Computed values

scandium-doped wurtzite GaN (8.33% of cation sites), (0001) film at 0% biaxial strain, one quasi-random Ga44Sc4N48 cell, lowest unconstrained path found for polarization reversal in 48 formula units by GGA-PBEsol (remark: not checked against measurements) => energy barrier for polarization reversal 102.7 meV per formula unit
polar orthorhombic (Pca21) ZrO2 with Ge on 6.25% of the cation sites, (111) film at +1% biaxial strain, one quasi-random Zr30Ge2O64 cell, uniform polarization reversal with the polar and spacer layers swapping roles by r2SCAN+rVV10 (remark: not checked against measurements) => energy barrier for polarization reversal 13.2 meV per formula unit, energy offset of the reversed-polarization state from the starting state, without dopant migration 0.0 meV per formula unit, P_s along c (ΔP/2) 40.2 μC/cm2, spontaneous polarisation normal to the film surface, P_s,⊥ 23.2 μC/cm2
yttrium-doped wurtzite GaN (8.33% of cation sites), (0001) film at +3% biaxial strain, one quasi-random Ga44Y4N48 cell, lowest unconstrained path found for polarization reversal in 48 formula units by r²SCAN (remark: not checked against measurements) => energy barrier for polarization reversal 82.8 meV per formula unit
polar orthorhombic (Pca21) Hf0.5Zr0.5O2 with La on 6.25% of the cation sites and compensating vacancies on 1.56% of the O sites, (111) film at -1% biaxial strain, one quasi-random Hf15Zr15La2O63 cell, uniform polarization reversal through the tetragonal structure by GGA-PBEsol (remark: not checked against measurements; the tetragonal structure is distorted) => energy barrier for polarization reversal 57.7 meV per formula unit, energy offset of the reversed-polarization state from the starting state, without dopant migration 43.8 meV per formula unit, P_s along c (ΔP/2) 48.9 μC/cm2